Simulation summary

At the r²SCAN level, an O atom (bonded to 2 In and 2 Zn; 3.41 Å from the defect) at an O vacancy holding one H (charge -1; as H on metal; the missing O was bonded to 1 In and 3 Zn; nearest metals Zn at 1.3 Å, In at 2.0 Å, Zn at 2.1 Å, Zn at 2.3 Å and Zn at 3.1 Å) in amorphous indium zinc oxide with an atomic In:Zn ratio of 1:3 (remark: not checked against measurements; a learned potential made the glass; it may ionize in a larger cell; metals trap two of the electrons, and in HSE06 such forms are almost never as stable as charge +1; without the cell's charged background, about 0.2 eV higher per unit of positive charge; with the core hole its sign may differ) shows an O 1s BE shift (initial state only) vs. mean O BE of the defect-free film of -0.41 eV and an O 1s binding energy shift in the initial-state approximation, relative to the same atom without the defect of -0.31 eV.